Computed values

ωB97M-V with measured sublimation enthalpies and rev-vdW-DF2's formation energy of the solid predicts that the reaction Mo((CH3)3CN)2(N(CH3)2)2(g) + 4 Si2Cl6(g) → MoSi2(s) + 6 SiCl4(g) + 2 CH3C(CH2)CH3(g) + 2 CH3NCH2(g) + 2 H2(g) + N2(g) (remark: this method missed its lab check) has a reaction enthalpy at 298 K of -0.57 eV.
ωB97M(2) with measured sublimation enthalpies predicts that the reaction Co(CH2CHCH2)(CO)3(g) + 1/2 CH3CH(CH3)OH(g) → Co(s) + 1/2 CH3C(CH3)O(g) + 3/2 CH2CCH2(g) + 3/2 CO2(g) (remark: the same calculation in ωB97M-V missed its lab check) has a reaction enthalpy at 298 K of 3.74 eV.
ωB97M(2) with measured sublimation enthalpies and rev-vdW-DF2's formation energy of the solid gives the reaction TiI4(g) + 2 SiCl4(g) + 6 H2(g) → TiSi2(s) + 8 HCl(g) + 4 HI(g) (remark: the same calculation in ωB97M-V missed its lab check) a reaction enthalpy at 298 K of 8.36 eV.
ωB97M-V with measured sublimation enthalpies predicts that the reaction Ni(Me-amd)2(g) + 8 O3(g) → Ni(s) + 4 CO2(g) + 4 HCN(g) + 7 H2(g) + 8 O2(g) (Me-amd: N,N'-dimethylacetamidinate) (remark: this method missed its lab check) has a reaction enthalpy at 298 K of -26.77 eV.